Computed values

formula	system	functional	Δz(t = 13.3 fs) of the outgoing fragment [angstrom]	Δz(t = 26.8 fs) of the outgoing fragment [angstrom]	Δz(t = 40.3 fs) of the outgoing fragment [angstrom]	Δz(t = 56.8 fs) of the outgoing fragment [angstrom]	Δz(t = 74.8 fs) of the outgoing fragment [angstrom]	Δz(t = 94.3 fs) of the outgoing fragment [angstrom]
bare m-HfO2(-111) surface with HBr added (0.8 per nm²)	recoil ejection of HfBr from the surface, outward-normal kick to the whole HfBr group incl. shared ligands, 6 Hf-O and 2 Br-Hf bonds to the surface, Hf 2.03 Å below the highest atom, 1.31 nm² cell, 0 K, one trajectory, 22.89 eV recoil, departing fragment = kicked atoms plus ligands that stayed on them, minus any that broke away	r²SCAN molecular dynamics	0.54	1.05	1.51	2.03	2.54	3.01